Formula	Symmetry	Theory	Mean electron effective mass [m_e]
dipotassium pentaselenide (K2Se5)	C2/m	DFT-HSE06	0.54